Calculated properties

We ran DFT (PBEsol) on monoclinic Ti4V2Co5Ir (Cm) and found that its average distance from Ti to its 14 nearest neighbors is 2.722 Å and its average distance from V to its 14 nearest neighbors is 2.717 Å.
When monoclinic HfTi3MoIr3 (C2/c) is calculated with DFT (r2SCAN), the average distance from Ti to its 14 nearest neighbors is 2.904 Å and the average distance from Hf to its 14 nearest neighbors is 2.921 Å.
When monoclinic HfTiV10 (C2/m) is calculated with DFT (PBEsol), the average distance from Ti to its 14 nearest neighbors is 2.833 Å and the average distance from Hf to its 14 nearest neighbors is 2.850 Å.
We ran DFT (r2SCAN) on monoclinic Zr3TiCo4Ge4 (Cm) and found that its average distance from Ti to its 14 nearest neighbors is 2.858 Å and its average distance from Zr to its 14 nearest neighbors is 2.929 Å.